{"compound": "restructured α-cristobalite-phase SiO2(101) with NH2 present, after adsorbing 4.9 HF per square nanometre", "system": "removal of one surface atom as H2O(g), lateral cell area of 1.63 nm²", "method": "RPBE//r²SCAN+rVV10", "remark": "not checked against measurements; an upper bound; the surface is metastable, as it has a lower form", "energy of removal at the most favourable site found, using surface ligands where any are needed [eV]": 3.73}